Simulation summary

PBE predicts that ScVAlAs (Pm) has a DOS near EF (about ±0.4 eV) of 0.604 states/eV per atom. PBEsol predicts that Ge2 O8 Si1 Sn1 (P1) (1 + 1 superlattice) has a compression modulus of 14 GPa. PBEsol gives Br1 Cl1 Cs1 I1 Sn1 (Pmmm) (2 + 2 superlattice) an enthalpy of formation of -1.27 eV per atom. PBE+D3(BJ) predicts that a nanosheet of Cd1 F2 (two layers, turned 180°, F over F) has a lattice parameter a of 3.540 Å, a nearest-neighbor distance averaged over all atoms of 2.279 Å, a geometric thickness (center to center of the outermost atoms) of 7.085 Å and a centre-to-centre interlayer spacing of 5.065 Å. r2SCAN predicts that TaNb5C6 (P-62m) has a cell volume per atom of 11.2 Å^3/atom. PBE gives Li3PSe2S2 (P-42m) (2 + 2 superlattice) an enthalpy of formation of -0.85 eV per atom. PBE gives Hf1 O4 Sn1 (P21/c) a harmonic mean of the directional hole effective masses of 1.775 m_e. rev-vdW-DF2 predicts that a sheet of Ge2SbScSe5 (remark: doubtful) has a CBM depth below vacuum of 4.33 eV. rev-vdW-DF2 predicts that Mo1 S1 Se2 Te1 V1 (P3m1) (2 + 2 superlattice) has a cell volume per atom of 20.7 Å^3/atom. PBEsol gives Cd2 Mg1 Te4 Zn1 (P2221) (2 + 2 superlattice) an average electron effective mass of 0.09 m_e. LDA gives I6 Mg1 Sn2 (P-31m) a volumetric mass density of 5.185 g/cm³, a nearest-neighbor distance averaged over all atoms of 2.942 Å, a lattice parameter a of 7.473 Å, a cell length c of 6.774 Å and a mean I–neighbor distance (3 nearest neighbors) of 3.043 Å. PBE+D3(BJ) gives a sheet of SnS2 (two layers, turned 180°, S over Sn) an ionisation energy of 6.73 eV. SevenNet-l3i5 (machine-learned potential) predicts that Cd2 Mg1 N2 (I4/mmm) has a cell volume per atom of 15.7 Å^3/atom. PET-OMAD-S (machine-learned potential) predicts that Mo1 S1 Se1 Ti1 (P3m1) has a cell volume per atom of 15.0 Å^3/atom. PBEsol gives Hf1 Mo1 Si4 Ti1 W1 (Pmm2) (1 + 1 superlattice) a cell volume per atom of 15.1 Å^3/atom. PBEsol predicts that Ba4 Bi1 Sb1 (P4/mmm) (2 + 2 superlattice) has an enthalpy of formation of -0.87 eV per atom.